[PBE+D3] ordered Zn₀.₂₅Cd₀.₇₅P₂ (C222) (remark: doubtful): harmonic mean of the directional hole effective masses = 0.566 m_e
[DFT-PBEsol] MgGe₂O₅ (P1̄) (remark: doubtful): harmonic mean of the directional hole effective masses = 2.847 m_e
[rev-vdW-DF2] Sn2Ge2Se3Te (Pm), sheet, 2 layers: harmonic mean of the directional hole effective masses = 0.172 m_e
[DFT (LDA)] SnGe4STe4 (Cm) (remark: doubtful): harmonic mean of the directional hole effective masses = 0.159 m_e
[r2SCAN+D3(BJ)] In4Se3S (Cm), sheet, 2 layers (remark: doubtful): harmonic mean of the directional hole effective masses = 3.260 m_e
[PBE+D3(BJ)] ordered InSe₀.₅S₀.₅ (P3m1): harmonic mean of the directional hole effective masses = 0.171 m_e
[DFT-PBEsol] Au3PS3 (R3c): harmonic mean of the directional hole effective masses = 0.961 m_e, G_Hill = 8.00 GPa, E_VRH = 22.34 GPa, elastic stiffness constant C11 = 46.49 GPa, elastic stiffness constant C12 = 29.75 GPa, elastic stiffness constant C13 = 31.13 GPa
[MS2] RbAuIBr2 (P-1) (remark: doubtful: the gap is so narrow that the bands may be inverted): harmonic mean of the directional hole effective masses = 0.159 m_e
[DFT-PBEsol] AlScY₂O₆ (R3): harmonic mean of the directional hole effective masses = 1.757 m_e, G_Hill = 71.45 GPa, E_VRH = 188.0 GPa, highest zone-center phonon frequency of the computed cell = 634.5 cm^-1, mixing enthalpy with respect to R3̄ YAlO₃ and R3̄ YScO₃ = 13.30 meV per atom, ν (Hill average) = 0.316
[DFT (LDA)] tungsten disulphide (WS₂) (P6₃/mmc), sheet, 2 monolayers: harmonic mean of the directional hole effective masses = 0.893 m_e
[DFT-r2SCAN] Si₂GeO₆ (C222) (remark: doubtful): harmonic mean of the directional hole effective masses = 2.997 m_e
[PBEsol+D3(BJ)] Sb₂OTe₂ (C2/m), sheet, 2 monolayers: harmonic mean of the directional hole effective masses = 0.444 m_e
[WC] CuAg3I4 (P-43m): harmonic mean of the directional hole effective masses = 0.429 m_e, highest zone-center phonon frequency of the computed cell = 156.7 cm^-1, mixing enthalpy with respect to F4̄3m CuI and F4̄3m AgI = 2.479 meV per atom
[DFT (LDA)] GaAlIn₃P₅ (Cm): harmonic mean of the directional hole effective masses = 0.381 m_e, mixing enthalpy with respect to Imm2 In₃Al₂P₅ and Imm2 In₃Ga₂P₅ = 0.578 meV per atom
[DFT-PBE] CdCa₃C₄O₁₂ (P1̄) (remark: doubtful): harmonic mean of the directional hole effective masses = 5.005 m_e
[PBE+D3(BJ)] ordered W₀.₅Mo₀.₅S₂ (Cm): harmonic mean of the directional hole effective masses = 0.665 m_e
[r2SCAN+D3(BJ)] ordered WSe₁.₅S₀.₅ (Cm): harmonic mean of the directional hole effective masses = 0.788 m_e
[DFT (LDA)] Ga₃In₉Se₉TeS₂ (P31m) (remark: doubtful: the gap is so narrow that the bands may be inverted): harmonic mean of the directional hole effective masses = 0.086 m_e
[PBE+D3(BJ)] Se₂S (C2) (remark: doubtful): harmonic mean of the directional hole effective masses = 0.394 m_e
[PBE+D3(BJ)] Ge₅SiP₆ (Cm) (remark: doubtful: the gap is so narrow that the bands may be inverted): harmonic mean of the directional hole effective masses = 0.253 m_e
[r2SCAN+D4] ordered Sb₂Se₁.₅Te₁.₅ (Pm) (remark: doubtful: the gap is so narrow that the bands may be inverted): harmonic mean of the directional hole effective masses = 0.064 m_e
[PBE+D3] Al3P2As (Cm): harmonic mean of the directional hole effective masses = 0.308 m_e
[rSCAN] GaAl₃As₃Sb (Pm) (remark: doubtful): harmonic mean of the directional hole effective masses = 0.344 m_e
[r2SCAN+D4] GaAl₅N₆ (P31m): harmonic mean of the directional hole effective masses = 0.707 m_e